Calculated properties

* a-HfO₂ (6.7 OH/nm²), reaction Si(nPr)(OMe)3 → Si(nPr)(OMe)2* + OMe* (with further changes of bonds; Si(nPr)(OMe)3 = trimethoxy(propyl)silane), 1.19 nm² cell, gas at 10 Pa: transition-state theory on HSE06-D3(BJ)//r2SCAN+rVV10 (remark: r2SCAN+rVV10 missed its lab check on sticking probabilities; a lower path may exist; one patch of a glass that a learned potential made; other bonds change too; the product can fall back, so it assumes a further step that takes 1 s; with estimated vibrations) log10 of the net turnover frequency in s⁻¹ at 150 °C, neglecting competing reactions 0.3, log10 of the net turnover frequency in s⁻¹ at 250 °C, neglecting competing reactions -0.1, log10 of the net turnover frequency in s⁻¹ at 350 °C, neglecting competing reactions -3.1, log10 of the net turnover frequency in s⁻¹ at 450 °C, neglecting competing reactions -5.3
* methyl-terminated amorphous SiO₂ with residual OH (2.8 Si-CH₃ and 1.4 OH per nm²), a model of SiOCH, reaction Ru(tmm)(CO)3 → Ru(tmm)(CO)2* + CO (Ru(tmm)(CO)3 = tricarbonyl(trimethylenemethane)ruthenium) at a full inhibitor layer of acetic acid (bound by AcOH + OH* → C2H3O2* + H2O; 0.7 per nm²), 1.45 nm² cell, gas at 10 Pa: transition-state theory on HSE06-D3(BJ)//r2SCAN+rVV10 (remark: not checked against measurements; an unconfirmed saddle; one patch of a glass that a learned potential made; the slab may have a lower form; with estimated vibrations) log10 of the net turnover frequency in s⁻¹ at 150 °C, neglecting competing reactions -15.5, log10 of the net turnover frequency in s⁻¹ at 250 °C, neglecting competing reactions -12.7, log10 of the net turnover frequency in s⁻¹ at 350 °C, neglecting competing reactions -10.7
* a-Si₃N₄ slab terminated by NH₂ (4.3 nm⁻²) and NH (4.3 nm⁻²), reaction [C5H7O2]* + HfI4 → I* + [C5H7O2]HfI3 at a full inhibitor layer of acetylacetone (enol) (bound by Hacac + NH2* → C5H7O2* + NH3; 3.4 per nm²), 1.16 nm² cell, gas at 10 Pa: transition-state theory on optB88-vdW//r2SCAN+rVV10 (remark: not checked against measurements; a higher saddle may lie on the way; its edge-sharing tetrahedra may be unusually reactive; one patch of a glass that a learned potential made; the slab has a lower form; with estimated vibrations) log10 of the net turnover frequency in s⁻¹ at 150 °C, neglecting competing reactions -32.5, log10 of the net turnover frequency in s⁻¹ at 250 °C, neglecting competing reactions -25.2, log10 of the net turnover frequency in s⁻¹ at 350 °C, neglecting competing reactions -21.6
* bare Ru(0001), reaction SiMe2(nBu)(NMe2) → C8H20NSi* + H* (by C-H scission; SiMe2(nBu)(NMe2) = butyl(dimethylamino)dimethylsilane), 1.01 nm² cell, gas at 10 Pa: transition-state theory on rev-vdW-DF2//r2SCAN+rVV10 (remark: this method missed its lab check on sticking probabilities; assumes that the H is carried off; crowded by its periodic images) log10 of the net turnover frequency in s⁻¹ at 150 °C, neglecting competing reactions 4.3, log10 of the net turnover frequency in s⁻¹ at 250 °C, neglecting competing reactions 4.3, log10 of the net turnover frequency in s⁻¹ at 350 °C, neglecting competing reactions 4.2, log10 of the net turnover frequency in s⁻¹ at 450 °C, neglecting competing reactions 4.1
* a-Al₂O₃ (7.2 OH/nm²), reaction [C2F3O2]* + MoO2Cl2 → Cl* + [C2F3O2]MoO2Cl* at a full inhibitor layer of CF3COOH (bound by CF3COOH + OH* → C2O2F3* + H2O; 3.6 per nm²), 1.11 nm² cell, gas at 10 Pa: transition-state theory on optB88-vdW//r2SCAN+rVV10 (remark: not checked against measurements; a chelated product may be lower; one patch of a glass that a learned potential made; other bonds change too; the product can fall back, so it assumes a further step that takes 1 s; the slab has a lower form; with estimated vibrations) log10 of the net turnover frequency in s⁻¹ at 250 °C, neglecting competing reactions -15.8, log10 of the net turnover frequency in s⁻¹ at 400 °C, neglecting competing reactions -15.3, log10 of the net turnover frequency in s⁻¹ at 550 °C, neglecting competing reactions -15.0
* bare W(110) surface, reaction Hf(NO3)4 → HfN4O12* (with its ring open) at a full inhibitor layer of (dimethylamino)trimethylsilane (bound by SiMe3(NMe2) → SiC5H14N* + ½ H2; 2.0 per nm²), 1.48 nm² cell, gas at 10 Pa: transition-state theory on optB88-vdW//r2SCAN+rVV10 (remark: not checked against measurements; an upper limit; other bonds change too; the adsorbed precursor is ionized, so this holds only at about one per cell; the inhibitors move aside, over an unknown barrier; with estimated vibrations) log10 of the net turnover frequency in s⁻¹ at 150 °C, neglecting competing reactions 4.1, log10 of the net turnover frequency in s⁻¹ at 250 °C, neglecting competing reactions 4.0, log10 of the net turnover frequency in s⁻¹ at 350 °C, neglecting competing reactions 4.0